Computed values

With SCAN+rVV10, we obtain for a TiNbV(110) slab [P4/nmm, #129] (8.9 Å thin film) (remark: doubtful: it includes the strain energy of another functional's geometry) a surface energy of 2.38 J/m². With r²SCAN, we obtain for lutetium substituting for scandium (Lu_Sc) in CaScB4 [P6/mmm, #191] (substitution level 1/4) a density of states within about 0.4 eV of the Fermi level of 0.218 states/eV per atom. Calculations on zinc substituting for palladium (Zn_Pd) (4-fold site) in YPd3Al2 [P63/mmc, #194] (substitution level 1/24) with mBEEF yield a density of states within about 0.4 eV of the Fermi level of 0.405 states/eV per atom. Calculations on a two-dimensional crystal of InGa3TeSe3 [Cm, #8] (2-layer) with r2SCAN+D3(BJ) (remark: doubtful) yield an ionization energy of 5.53 eV. Calculations on a two-dimensional crystal of ZrTi2SnSe8 [C2/m, #12] (2-layer) with HSE06+D3(BJ) yield a computed band gap of 0.00 eV. Calculations on NaLi2LaP2 [P-3m1, #164] with PBEsol yield an elastic Debye temperature of 439.7 K. Calculations on PtCu2Al [C2/m, #12] with PET-OMat-S (machine-learned potential) yield a lowest optical phonon at the zone centre (negative if imaginary) of 43.02 cm⁻¹. Calculations on a MgZrIrIn(110) slab [F-43m, #216] (6.9 Å thin film) with LDA (remark: doubtful: it includes the strain energy of another functional's geometry) yield a surface energy of 1.82 J/m². Calculations on Zr6C5O [C2/m, #12] with MACE-MPA-0 (machine-learned potential) yield a volume of 13.1 Å³ per atom. With PBEsol, we obtain for a TiMo(010) slab [Pmmn, #59] (4.4 Å thin film) a work function of 4.49 eV. With r²SCAN, we obtain for TaTiMoAl8Ni [P3m1, #156] a density of 5.574 g/cm³, a mean distance to the nearest neighbour of 2.554 Å, a lattice constant a of 5.124 Å, a lattice constant c of 7.853 Å, a mean distance from Ta to its 16 nearest neighbours of 2.941 Å and a mean distance from Ti to its 16 nearest neighbours of 2.937 Å. Calculations on a neutral oxygen interstitial (O_i) in cubic CuCr2O4 (28-atom supercell, elemental reference states) with SOGGA (remark: doubtful: it includes the strain energy of another functional's geometry) yield a formation energy of 1.74 eV. With r2SCAN+D3(BJ), we obtain for a neutral Bi-on-Sr antisite in SrBi2ZrO6 [R3] (40-atom cell) a net spin moment of the cell of 1 μB and a largest spin moment on one atom of 0.184 μB. With r2SCAN+D3(BJ)-ATM, we obtain for a SrBiO3(11-20) slab [R-3, #148] (9.1 Å thin film) an ionization energy of 5.37 eV. Calculations on PtTa2Se6 [C2/m, #12] with SevenNet-0 (machine-learned potential) (remark: doubtful: it includes the strain energy of another functional's geometry) yield a formation energy of -0.70 eV per atom. Calculations on a neutral Zn-on-Hf antisite in HfZrZn2 [P4/mmm] (32-atom cell, from the pure elements) with TM (remark: doubtful: it includes the strain energy of another functional's geometry) yield a formation energy of 0.87 eV. Calculations on a BaSrCrO4(110) slab [P21/m, #11] (8.0 Å thin film) with HSE06 yield a mean distance to the nearest neighbour of 1.961 Å, a distance between the film's outermost nuclei of 7.695 Å and a shortest distance between two atoms of 1.744 Å. With HSE06+D3, we obtain for a two-dimensional crystal of TiSn3S8 [P2/m, #10] (2-layer) a computed smallest direct gap of 1.846 eV. With LDA, we obtain for the (100) surface of Ba2Pt2In [C2/c] (10.1 Å film) a work function of 1.60 eV. With SevenNet-0 (machine-learned potential), we obtain for carbon substituting for selenium (C_Se) (next to 1 Ti and 2 Zr) in ZrTiSe4 [P2/m, #10] (substitution level 1/16) (remark: doubtful: it includes the strain energy of another functional's geometry) a substitution energy of 3.23 eV. With PBEsol, we obtain for an Y3Fe4Ga4(001) slab [I-43m, #217] (10.9 Å thin film) (remark: doubtful) a surface energy of 1.67 J/m². With SevenNet-0 (machine-learned potential), we obtain for Mg3Y2Cu [P63/mmc, #194] a bulk modulus of 46 GPa. With LDA, we obtain for a two-dimensional crystal of WSnS4 [C2/m, #12] (2-layer) (remark: doubtful) a work function of 6.14 eV. With LDA+U, we obtain for selenium substituting for molybdenum (Se_Mo) (site 2 of 2) in α-NiMoO4 (substitution level 1/4) a net spin moment of the cell of 8 μB and a largest spin moment on one atom of 1.701 μB.